When orthorhombic Rh4Pd [Immm] is calculated with DFT (r2SCAN), the cell volume per atom is 14 Å³/atom.

We ran r2SCAN+D3(BJ) on neutral interstitial Ag in rhombohedral SrAg2Zn [R3m] (32-atom cell, from the pure elements) and found that its ΔE_f is 0.1 eV.

We ran r2SCAN+rVV10+SOC on the (001) surface of YCoAl2 [Cmcm] (3.5 Å film) (remark: doubtful) and found that its density of states within about 0.2 eV of the Fermi energy is 0.916 states/eV per atom.

We ran DFT (r2SCAN) on Mg substituting for Sn in A15 V3Sn [Pm-3n] (1 in 8) and found that its a is 4.931 Å, its average distance from the impurity site to the 12 nearest atoms is 2.738 Å and its relative change in mean atomic volume is -0.269 %.

We ran DFT (PBEsol) on AlB6N4P3 [R3m] and found that its formation energy from the elements is -0.5 eV per atom.

When tetragonal FePd2Cu [P4/mmm] is calculated with hybrid DFT (HSE06), the total magnetic moment per atom is 1.0 μ_B/atom.

We ran OFR2 on orthorhombic YScPd [Pnma] and found that its density of states within about 0.4 eV of the Fermi energy is 1.077 states/eV per atom.

When the (100) surface of monoclinic strontium titanate (SrTiO3) [P2_1/m] (21.5 Å film) is calculated with LDA+U (remark: doubtful: it includes the strain energy of another functional's geometry), the γ_surf is 1.0 J/m2.

When trigonal W5CrN6 [P3m1] is calculated with DFT (r2SCAN), the a is 2.937 Å and the unit-cell edge length c is 18.50 Å.

When S substituting for O (1-fold site) in Bi2SiO5 [Cmc21] (1 in 20) is calculated with DFT (r2SCAN), the calculated largest gap near E_F is 2.941 eV and the calculated E_gap (HOMO-LUMO) is 2.941 eV.

When BaCuBi [I41md] is calculated with r2SCAN+SOC, the calculated band gap is 0.0 eV.

When neutral interstitial F in rhombohedral Sc4C2F [R-3m] (28-atom cell) is calculated with DFT (PBEsol) (remark: doubtful: the cells may differ in a second way, such as a distortion that only some of them made, so their differences needn't come from the stated change), the density of states within about 0.4 eV of the Fermi energy is 0.445 states/eV per atom.